Calculated properties

Formula  Space group  Case  Functional  VBM depth below vacuum [eV]
MoBa3O6(010) surface  C2/m, #12  6.0-Å-thick slab  r2SCAN+D3(BJ)  4.33
Sc5Ga2N7  C2/m  (001) surface, 13.7 Å film  PBEsol  3.73